triclinic Nd2Tb4O8(O2) in P-1 was studied in r2SCAN meta-GGA, where its ΔHf equals -3.52 eV per atom.